DFT results

formula, symmetry, system, functional, result
CaCuP, No. 194, -, r2SCAN, density 4.07 g cm⁻³; E_compound − E_competing phases -133 meV/atom; cohesive energy 4.12 eV per atom
LiOTl, No. 166, -, r2SCAN, density 7.98 g cm⁻³; E_compound − E_competing phases 18 meV/atom; cohesive energy 3.47 eV per atom
Mo3S4Se2, No. 63, -, r2SCAN, density 5.30 g cm⁻³; E_compound − E_competing phases -2 meV/atom; cohesive energy 4.65 eV per atom
PRbZn, No. 194, -, PBE, density 3.74 g cm⁻³; E_compound − E_competing phases -83 meV/atom; cohesive energy 2.22 eV per atom
CsCuTe, P63/mmc, -, r2SCAN, density 5.33 g cm⁻³; cohesive energy 2.98 eV per atom
NbMo3Co3, P-6m2, -, PBEsol, density 10.00 g cm⁻³; N(EF) 0.87 per eV per atom
N9U11, No. 12, ISPIN = 1, r2SCAN, density 15.31 g cm⁻³; cohesive energy 6.34 eV per atom; N(EF) 2.716 per eV per atom
BNd3O6, No. 36, -, PBE, density 6.16 g cm⁻³; E_compound − E_competing phases 87 meV/atom